First-principles data

Task: estimate the PBE+D3(BJ) result for the (001) surface of Rb5H4Cl (space group I4/mmm) (9.3 Å film).
Answer: valence band maximum below the vacuum level 3.51 eV

Task: estimate the GGA-PBE result for a neutral vacant Ni site (Va<sub>Ni</sub>) (11-fold site) in Co<sub>3</sub>Ni<sub>3</sub>P<sub>4</sub> (space group Pmm2) (30-atom simulation cell).
Answer: average outward displacement of the defect's nearest neighbors -0.016 Å and largest host-atom relaxation distance 0.056 Å